Calculated properties

With DFT-LDA, we obtain for the (001) surface of Y2AgSe (Cmcm) (4.1 Å film) a workfunction of 3.06 eV.

With DFT (PBEsol), we obtain for the (001) surface of Au2BaSe4Si (#23) (8.2 Å thick film) a surface energy σ of 0.27 J/m².

With r2SCAN+D3(BJ)+SOC, we obtain for an ultrathin sheet of NbPtS2Se2 (#6) (1 monolayer) an average DOS within approximately ±0.2 eV of the Fermi level of 0.577 states/eV per atom.

Calculations on Ga6MoNbZr8 (#121) with r2SCAN meta-GGA yield a mean atomic volume of 19.0 Å³ per atom.

With r2SCAN meta-GGA, we obtain for the (010) surface of AsSY (#62) (7.5 Å thick film) a valence band maximum below the vacuum level of 5.00 eV.

Calculations on the (001) surface of Au6Sn2Bi (C2/c) (7.0 Å film) with r2SCAN meta-GGA yield an average DOS within approximately ±0.2 eV of the Fermi level of 0.326 states/eV per atom.

Calculations on the (11-20) surface of N2STh2 (#164) (8.0 Å thick film) with HSE06 hybrid DFT yield a surface energy σ of 1.26 J/m².

With DFT (PBEsol), we obtain for the (110) surface of TaCu2Al (P4mm) (8.0 Å film) a surface energy σ of 2.13 J/m².

With r2SCAN+SOC, we obtain for the (001) surface of UTcC2 (Pnma) (16.4 Å film) a workfunction of 4.71 eV.

With HSE06+D3(BJ), we obtain for a tellurium atom occupying a selenium lattice site in S7SeVW3 (#156) (1/4 substitution) (remark: doubtful: it includes the strain energy of another functional's geometry) a substitutional energy of 1.04 eV.

Calculations on the (100) surface of IrSrTa (#129) (4.5 Å thick film) with MVS yield a workfunction of 2.28 eV.

Calculations on the (100) surface of NaRbSe (#129) (9.6 Å thick film) with MGGAC yield a conduction band minimum below the vacuum level of 1.02 eV.

Calculations on ordered AgZnAl0.5Ga0.5Se3 (#1) with DFT-LDA (remark: doubtful: it includes the strain energy of another functional's geometry) yield an AgZnGaSe3–AgZnAlSe3 mixing energy (Cm endmembers as reference) of 0.717 meV/atom.

With HSE06 hybrid DFT, we obtain for a gallium atom occupying a cadmium lattice site in ordered Cd0.2Zn0.8O (#119) (1/5 substitution) (remark: doubtful: it includes the strain energy of another functional's geometry) a substitutional energy of -1.64 eV.

With HSE06 hybrid DFT, we obtain for an antimony atom occupying a germanium lattice site in GeHf3N2 (#194) (dopant: Sb, 25%) an average DOS within approximately ±0.4 eV of the Fermi level of 0.273 states/eV per atom.

Calculations on the (001) surface of scheelite-type ScVO4 (I41/a) (13.2 Å film) with r2SCAN meta-GGA yield a surface energy σ of 0.70 J/m².

Calculations on the (110) surface of Mg4NiRh (#123) (8.8 Å thick film) with TM (remark: doubtful) yield an average DOS within approximately ±0.2 eV of the Fermi level of 0.499 states/eV per atom.

With HISS, we obtain for CoRb2Se2 (#72) (remark: not the ground state) a computed maximum gap around the Fermi energy of 3.234 eV, a computed energy gap between occupied and unoccupied states of 3.234 eV and a largest local magnetic moment (spin contribution) of 2.645 μ_B.

With SG4, we obtain for Se substituting for Te in MoCu3Te4 (P-43m) (1 in 16) a substitutional energy of -0.39 eV.

Calculations on the (010) surface of AlTi (#51) (5.8 Å thick film) with MACE-MPA-0 (machine-learned potential) yield a surface energy σ of 1.52 J/m².

Calculations on Pd substituting for Au (site 2 of 2) in Au3O4 (P21/c) (1 in 12) with DFT (PBEsol) yield a substitutional energy of -1.11 eV.

With HISS, we obtain for the (11-20) surface of BaSb2Th (#166) (11.5 Å thick film) a computed direct band gap of 0.397 eV.

With r2SCAN meta-GGA, we obtain for the (001) surface of Ag3In2Sn2 (C2/m) (9.6 Å film) a workfunction of 4.33 eV.

Calculations on a neutral missing nitrogen atom in CdKN3O6 (#146) (33-atom supercell, referenced to the pure elements) with DFT (PBEsol) yield an E_form of 1.58 eV.

With optPBE-vdW, we obtain for a tantalum atom occupying a niobium lattice site in wolframite-type GaNbO4 (1/8 substitution) a computed maximum gap around the Fermi energy of 3.240 eV and a computed energy gap between occupied and unoccupied states of 3.240 eV.

With r2SCAN+D3(BJ), we obtain for Se6TaZr2 (#148) a unit-cell parameter a of 6.362 Å, a cell length c of 18.59 Å, a crystal density of 6.401 g cm⁻³, a mean nearest-neighbor separation of 2.621 Å and an average interlayer spacing of 6.197 Å.

Calculations on ScIn2AlGaN5 (Cm) with DFT (PBEsol) yield a low-frequency dielectric constant of 11.7.

Calculations on As substituting for P in CoPO4 (Pnma) (12.5% As) with r2SCANh (remark: not the ground state) yield a computed maximum gap around the Fermi energy of 2.009 eV, a computed energy gap between occupied and unoccupied states of 2.009 eV, a total spin magnetic moment of the cell of 32 μ_B and a largest local magnetic moment (spin contribution) of 3.181 μ_B.

With r2SCAN meta-GGA, we obtain for a sulfur atom occupying a selenium lattice site (site 1 of 3) in SbSc6Se5 (#12) (1/20 substitution) a unit-cell parameter a of 6.760 Å, a unit-cell edge length b of 11.72 Å, a cell length c of 6.774 Å, a mean distance between the dopant and its 6 nearest neighbours of 2.545 Å and a relative change in volume per atom of -0.481 %.

Calculations on a cadmium atom occupying a palladium lattice site in CuNi2PdSc4 (#166) (1/4 substitution) with DFT (PBEsol) yield a substitutional energy of 1.57 eV.

Experiment gives undoped SZn (4H, P63mc) a band gap of 3.85 eV. With r2SCAN meta-GGA, we obtain for a germanium atom occupying a zinc lattice site (site 2 of 2) in 4H-SZn (1/16 substitution) a computed maximum gap around the Fermi energy of 1.326 eV and a computed energy gap between occupied and unoccupied states of 1.326 eV.

With r2SCAN meta-GGA, we obtain for Ba3MgSb6Zn5 (#157) a mean atomic volume of 29.7 Å³ per atom.